DFT results

1. organosilicate glass (SiCOH) with CH2 as a quarter of its bridges (modelled as Si32C16O48H32), one Cl2 molecule: transition-state theory on r2SCAN+rVV10 (remark: not checked against measurements; the glass is a bond-switching model; may hold only below about 10^4 Pa; for the intact gas, which may also react with the glass; may be too low, as a cell with no path isn't counted; uncertain by an order of magnitude or more; a real film may be far more permeable; in some cells one of the path's saddles is unconfirmed, so the barrier may be too low) log10 of the permeability in mol/(m s Pa) (dilute gas, 25 °C, median over 2 cells) -56.0